Calculated properties

crystal	symmetry	theory	result
La2Pd3Al2	Cmcm	r2SCAN	intrinsic resistivity at 300 K 53 μΩ cm
orthorhombic Y2ZrO5	Pnma	HSE06	highest principal lattice thermal conductivity at 300 K from the Peierls–Boltzmann equation with the HSE06 hybrid functional 7.22 W/mK
(1 1 1)-oriented orthorhombic (NO2)TaF6 surface	Cmmm	r2SCAN+rVV10	γ_surf 0.2 J m⁻²
(1 3 0)-oriented orthorhombic La2Pt4Cu3 surface	Cmce	r2SCAN	E_vac − EF 3.6 eV